compound & symmetry & system & functional & remark & result \\
\hline
cubic ordered Ta$_{0.5}$Nb$_{0.5}$W$_{0.5}$Mo$_{0.5}$ & F$\bar{4}$3m & - & r2SCAN & - & unit cell dimension a 6.450 Å \\
In2GeSTe2 & I4mm & (110) surface, 11.8 Å film & vdW-DF2 & - & workfunction 4.4 eV \\
orthorhombic As2 Cs2 P1 & Fmmm & - & r2SCAN & doubtful: the cell and its end members may not have kept one structure & formation energy referenced to the Fmmm phases of Cs$_{2}$As$_{3}$ and Cs$_{2}$P$_{3}$ 21.09 meV per atom \\
Sc3InBi2O4 & Amm2 & - & MACE-MPA-0 (machine-learned potential) & - & mean atomic volume 18 Å³/atom \\